At the RPBE level, Cl diffusion along the Σ13 (431)[-111] STGB in bcc Mo (remark: the same calculation in r2SCAN missed its lab check) shows a [-111] diffusion activation energy, migration plus any defect formation of 0.75 eV, a [2-57] diffusion activation energy, migration plus any defect formation of 2.27 eV, an activation energy in the easiest direction minus the bulk value of -2.25 eV and a segregation-corrected activation energy difference, Qgb + E_seg − Q_bulk (easiest direction) of -3.65 eV.